DFT results

Crystal & Symmetry & Case & Functional & Electronic density of states near the Fermi level (within about 0.4 eV) [states/eV per atom] \\
\hline
Mg$_{6}$LaCu$_{2}$ intermetallic & P4/mmm, tetragonal & V$_{Mg}^{0}$ (site 3 of 3), 72-site supercell & HSE06 & 0.453 \\